With PW91, we obtain for BAl3N4 [P-43m, no. 215] a theoretical VBM–CBM gap of 3.40 eV.
Calculations on InGa4As5 [R3m] with DFT-r2SCAN (remark: doubtful: it includes the strain energy of another functional's geometry) yield a formation enthalpy of -0.42 eV per atom.
With DFT-PBE, we obtain for LaLuAl2O6 [I-42m] (+0.75% biaxial strain in the (001) plane) an atomic volume of 10.7 Å3/atom.
With GLLB-SC, we obtain for a sheet of SnPtS2Se2 (+2% uniaxial strain in its plane, at right angles to a shortest lattice vector) a hole effective mass (harmonic mean over directions) of 0.449 m₀.
With RPBE, we obtain for HgMgSe2 [P3m1, no. 156] (P3m1 chemical order, 12% hetero-pairs) (remark: doubtful: it includes the strain energy of another functional's geometry) a total energy with respect to the P63mc-ordered phase of -7.336 meV/atom.
Calculations on Ba3ZrTi2O9 [Pmm2, no. 25] (biaxial ε_∥ = +3.6%, (001) plane) with DFT-r2SCAN yield a total energy per atom referenced to zero strain of 32.17 meV/atom and a mean in-plane normal stress in the tension-positive convention of 10.14 GPa.
With DFT-PBEsol, we obtain for LaZn5 [P6/mmm, no. 191] (biaxial ε_∥ = -1.6%, (0001) plane) a (0001) out-of-plane strain of 1.139 %.
Calculations on berlinite aluminium orthophosphate with DFT (LDA) yield a theoretical smallest direct gap of 5.455 eV.
Calculations on MnMoN2 [P63/mmc] with AM05 (remark: doubtful) yield a spin polarization around the Fermi energy of -7.03 %.
Calculations on TiFePtNi [Pmmm, no. 47] with DFT (LDA) yield an atomic volume of 12.3 Å3/atom.
With DFT-PBE, we obtain for wurtzite gallium mononitride [P63mc, no. 186] (under biaxial strain of +3% in the (0001) plane, other dimensions fixed) a lowest optical-branch frequency at the BZ center (negative for an imaginary mode) of 136.6 cm^-1.
Calculations on AlN [P63/mmc] with DFT-PBEsol yield a shear modulus (VRH average) of 189.6 GPa, an isotropic Young's modulus in the Voigt–Reuss–Hill (VRH) scheme of 454.7 GPa and an E − E_WZ of 268.9 meV/atom. As measured, AlN (P63mc) has a shear modulus of 131 GPa (ceramic, average over several tests, plate impact tests). As measured, AlN (phase not stated) has a Young's modulus of 320 GPa (ceramic, density 3.0 g/cm3).